Task: estimate the ωB97M-V/SMD//B3LYP-D4 result for the aqueous cleavage of the Si-N bond of Si(OSiH3)2(NH2)-NHSiH3 (a cluster model of silicon oxynitride) by HF (3 further explicit waters, etchant at 1 mol/L, associative path) (remark: this method missed its lab check).
Answer: ΔG(INT3, adduct) vs. separated reactants at 25 °C -42.8 kJ/mol, Gibbs free energy change at 25 °C on going from the separated reactants to transition state 4 (breaking of the Si-N bond) -28.8 kJ/mol and Gibbs energy ΔG of the post-reactive complex relative to the reactants at infinite separation (25 °C) -66.9 kJ/mol

Q: What does HSE06 on r2SCAN geometries give for an O atom (neighbours Zn at 2.04 Å (which has 4 O), In at 2.08 Å (5 O), Zn at 2.09 Å (4 O), In at 2.11 Å (5 O); 2.75 Å from the defect) at an O vacancy (charge 0; the missing O was bonded to 2 In and 1 Zn; nearest metals Zn at 1.7 Å, In at 1.8 Å, In at 2.2 Å, Zn at 2.7 Å and Zn at 3.1 Å) in a-InGaZnO4 (remark: such values missed their lab check; a learned potential made the glass)?
A: The C_Q (e²qQ/h) of ¹⁷O is -2.37 MHz and the quadrupolar asymmetry parameter η_Q is 0.57.

Task: estimate the harmonic transition-state theory on optB88-vdW//rev-vdW-DF2 result for SiHBr3* → SiBr3* + H* on Mo(110) (remark: the same calculation in rev-vdW-DF2 missed its lab check on barriers; it probably has a faster way to split; the saddle is mainly another motion than the bond's breaking; further bonds break past the saddle).
Answer: log10(k_f/s⁻¹) at 200 °C 9.9, log10(k_f/s⁻¹) at 300 °C 10.3, log10(k_f/s⁻¹) at 400 °C 10.6, 300 °C reverse rate constant per site at unit coverages, log10(k/s⁻¹) -1.8 and log10 of the reaction probability per gas-surface collision at 300 °C 0.0

Q: What does ωB97M-V/SMD//B3LYP-D4 with 12 explicit outer waters give for the aqueous half-reaction [MoO(H2O)5]²⁺ + e⁻ ⇌ [Mo(OH)2(H2O)4]⁺ (remark: the method's mean absolute error on like measurements is 0.19 V; a structure keeps a stray imaginary mode)?
A: The E⁰ vs. standard hydrogen electrode is -0.09 V.

Q: What does rev-vdW-DF2//r2SCAN+rVV10 give for the reaction Hf(NMe2)4 → C8H23HfN4* + H* (by C-H scission; Hf(NMe2)4 = tetrakis(dimethylamido)hafnium) at a full inhibitor layer of butanethiol (bound by BuSH → C4H9S* + ½ H2; 5.7 per nm²), less one molecule per cell, on clean (0001) facet of Ru (1.57 nm² cell) (remark: not checked against measurements; an unconfirmed saddle)?
A: The ΔE_TS (vs. separated reactants) is 1.85 eV, the E_a from the adsorbed state is 2.45 eV and the ΔE_TS = E_TS(with inhibitor) − E_TS(without inhibitor), best site on each surface is 4.68 eV.

Q: What does LDA on r2SCAN+rVV10 geometries give for a substrate-free ZrO2 film 8 cation layers thick, cut parallel to the (011) plane of the monoclinic P21/c crystal (with 3 × (O replaced by NH) on each face per 38 Å² cell) (remark: not checked against measurements)?
A: The specific surface energy (mean of both faces, relative to the crystal and free NH3 and H2O at 0 K) is 2.83 J m⁻², the E_rel w.r.t. bulk monoclinic P21/c, NH3(g) and H2O(g) at 0 K is 837.7 meV per cation and the reaction energy relative to the bare film per O replaced by NH, with NH3 consumed and H2O released (negative if favorable) is 0.901 eV.

Task: estimate the transition-state theory on HSE06-D3(BJ)//r2SCAN+rVV10 (no better than guessing on published processes) result for the initial uptake of bis(ethylcyclopentadienyl)ruthenium after the inhibitor butylphosphonic acid (100 Pa; a full layer wherever it stays) on amorphous WO3 with 4.1 OH per nm² (a model of tungsten's native oxide) versus methylated amorphous SiO2 (a model of SiOCH), with 2.8 Si-CH3 and 1.4 OH per nm² (precursor at 10 Pa) (remark: r2SCAN+rVV10 missed its lab check on sticking probabilities; first steps on ideal surfaces, not a film's selectivity; one patch of a glass that a learned potential made; the slab may have a lower form; this approach missed its lab check on selectivity; uptake on oxidised W is rough).
Answer: log₁₀ of the uptake-rate ratio of oxidized W to SiOCH at 150 °C 7.7, log₁₀ of the uptake-rate ratio of oxidized W to SiOCH at 250 °C 6.1 and log₁₀ of the uptake-rate ratio of oxidized W to SiOCH at 350 °C 5.1

Task: estimate the PBE0-D3(BJ)//ωB97X-D3(BJ) result for the post-reaction complex for the gas-phase ligand metathesis TiI4 + Al(C2H5)3 → Ti(C2H5)I3 + Al(C2H5)2I (singlet) (remark: not checked against measurements).
Answer: enthalpy relative to the separated reactants at 298 K -90.4 kJ/mol

Task: estimate the r2SCAN+rVV10 result for one CO2 molecule on a suspended pristine bilayer of hexagonal SiO2 (at the transition state for passing through).
Answer: enlargement of the opening, measured as the mean in-plane movement of the guest's nearest neighbours away from it 0.03 Å, maximum displacement of the membrane atoms 0.08 Å, energy cost of deforming the sheet 0.09 eV and total spin moment M_s 0.00 Bohr magnetons

Task: estimate the LAK + Boltzmann transport with a constant relaxation time result for IrSn2 (Fm-3m) (r2SCAN structure) (remark: the same calculation in r2SCAN missed its lab check on Hall coefficients for a constant mean free path).
Answer: ordinary Hall effect (OHE) coefficient at 295 K (weak field, negative for electrons) 3.27 ×10⁻¹⁰ m³/C

Q: What does optB88-vdW//rev-vdW-DF2 give for BBB adsorbed on Al/Rh-terminated RhAl(110) (remark: the same calculation in rev-vdW-DF2 missed its lab check)?
A: The ΔE_f [BH3(g)/H2(g) reference] is -1.31 eV.

Q: What does transition-state theory on ωB97M-V//r2SCAN+rVV10 give for the reaction O-H* + HfCpCl3 → O-HfCl3* + CpH (HfCpCl3 = trichloro(cyclopentadienyl)hafnium) on non-crystalline TiO2 with 4.1 surface OH groups per square nanometer (1.46 nm² cell, gas at 10 Pa) (remark: r2SCAN+rVV10 missed its lab check on sticking probabilities; one patch of a glass that a learned potential made; with estimated vibrations)?
A: The lg(r_net / s⁻¹) per site, competing pathways excluded, T = 150 °C is -4.6, the lg(r_net / s⁻¹) per site, competing pathways excluded, T = 250 °C is -1.3, the lg(r_net / s⁻¹) per site, competing pathways excluded, T = 350 °C is 0.3 and the lg(r_net / s⁻¹) per site, competing pathways excluded, T = 450 °C is 0.0.

Q: What does a collision-limit estimate on ωB97M(2)//PBE0-D3(BJ) give for the gas-phase reaction SrEt2 → SrEt + Et (remark: not checked against measurements)?
A: The upper bound on log10(k∞/s⁻¹) at 200 °C is 0.4, the upper bound on log10(k∞/s⁻¹) at 300 °C is 3.7 and the upper bound on log10(k∞/s⁻¹) at 400 °C is 5.9.

Task: estimate the transition-state theory on r2SCAN+rVV10 result for the reaction MoOF4 → MoOF3* + F* at a full inhibitor layer of acetic acid (bound by AcOH + OH* → C2H3O2* + H2O; 5.4 per nm²), less one molecule per cell, on amorphous Al2O3 with 7.2 OH per nm² (1.11 nm² cell, gas at 10 Pa) (remark: not checked against measurements; one patch of a glass that a learned potential made; the product can fall back, so it assumes a further step that takes 1 s; the reference layer relaxed to a lower form; the slab has a lower form; with estimated vibrations).
Answer: lg(r_net / s⁻¹) per site, competing pathways excluded, T = 250 °C -11.7, lg(r_net / s⁻¹) per site, competing pathways excluded, T = 400 °C -12.2 and lg(r_net / s⁻¹) per site, competing pathways excluded, T = 550 °C -12.5

Task: estimate the DFT-HSE06 result for Tc on Hf's site in monoclinic HfO2 (P21/c) (in its lowest form at each charge) (remark: the supercell may bias an open shell's anisotropy; not checked against measurements).
Answer: Fermi level above E_V at which the stable charge state changes between +1 and 0, for a hydrostatic volume change of -1.5% 2.011 eV, Fermi level above E_V at which the stable charge state changes between +1 and 0, for a hydrostatic volume change of +1.5% 1.837 eV, (+1/0) charge transition level above the VBM at -2% biaxial strain in the (001) plane 2.031 eV, (+1/0) charge transition level above the VBM at +2% biaxial strain in the (001) plane 1.881 eV, defect level E(+1/0) − E_v, uniaxially stressed along [100] to -1% strain 1.973 eV and defect level E(+1/0) − E_v, uniaxially stressed along [100] to +1% strain 1.859 eV

Q: What does r2SCAN+rVV10 give for Ru(EtCp)2 adsorbed on bare Rh(111) (coverage 1.01 per nm², intact) (remark: partly dissociated, with a bond stretched by over 18%)?
A: The net atoms-in-molecules (Bader) charge on the adsorbate is -0.04 e and the adsorption-induced work function change is -1.76 eV.